Simulation summary

Task: estimate the r²SCAN result for N<sub>3</sub>NpPu [No. 12].
Answer: magnetisation 0.91 T and spin polarisation at Fermi level 100 %

Task: estimate the r2SCAN+U+rVV10 result for Cl<sub>6</sub>CoCr [No. 5].
Answer: electron mass within layers 7.8 m_e, electron density of states mass 5.1 m_e, effective density of conduction states at 300 K 2.9e+20 per cm³, distance to the next conduction band of its spin 0.04 eV, distance to the conduction bottom of the other spin 0.11 eV and hole mass 5.7 m_e

Task: estimate the r²SCAN result for Ba<sub>3</sub>Sr<sub>2</sub> [No. 166].
Answer: volume 64.4 Å³ per atom

Q: What does r2SCAN+rVV10 give for Ta4MoS8 [P-3m1]?
A: The field gradient Vzz (Mo) is -2.55 ×10²¹ V/m², the field gradient's asymmetry (Mo) is 0.00, the quadrupole coupling size (Mo) is 1.35 MHz and the highest NQR line (Mo) is 0.406 MHz.

Q: What does r²SCAN give for B<sub>2</sub>FeHf [No. 62]?
A: The nearest neighbours (B–B) is 1.77 Å, the nearest neighbours (Fe–B) is 2.11 Å and the nearest neighbours (Hf–B) is 2.52 Å.

Task: estimate the r²SCAN result for Ag<sub>2</sub>AlLa<sub>8</sub> [No. 12].
Answer: shear modulus 16.3 GPa, Young's modulus 42.8 GPa, Poisson ratio 0.31, density 6.36 g/cm³, hydrostatic bulk modulus 37.7 GPa and universal anisotropy index 0.68

Task: estimate the r2SCAN+rVV10 result for Ag<sub>3</sub>BiTe<sub>3</sub> [No. 148].
Answer: electron density of states mass 1.2 m_e, effective density of conduction states at 300 K 3.1e+19 per cm³, distance to the next conduction band 0.19 eV, hole mass 0.52 m_e, hole density of states mass 2.1 m_e and effective density of valence states at 300 K 7.5e+19 per cm³

Task: estimate the r²SCAN result for the 197Au Mössbauer spectrum of LaAu2Sn [Fm-3m].
Answer: quadrupole splitting (Au) 0.00 mm/s

Task: estimate the r²SCAN result for Rh<sub>4</sub>Sb<sub>4</sub>Sr<sub>3</sub> [No. 71].
Answer: states at Fermi level with spin-orbit coupling 0.58 per eV per atom

Q: What does r2SCAN+rVV10 give for BiP<sub>2</sub>Te<sub>3</sub>Y<sub>6</sub> [No. 12]?
A: The band centre from the Fermi level (filled shells, P 3p) is -3.41 eV, the electrons per atom (filled shells, Te 5s) is 1.6, the band centre from the Fermi level (filled shells, Te 5s) is -12.33 eV, the electrons per atom (filled shells, Te 5p) is 4.6 and the band centre from the Fermi level (filled shells, Te 5p) is -3.97 eV.

Q: What does r²SCAN give for Bi<sub>7</sub>O<sub>18</sub>Ru<sub>3</sub> [No. 8]?
A: The electron mass (along b) is 0.76 m_e and the electron mass (along c) is 2.7 m_e.

Q: What does r2SCAN shifted to the HSE06 gap with spin–orbit coupling give for Pb2LuAl3O8 [Pn-3m]?
A: The onset of direct absorption at 10 per μm is 4.67 eV, the direct absorption at 589 nm is 0.00 per μm and the efficiency of an ideal solar cell 0.5 μm thick by direct absorption is 0.0 %.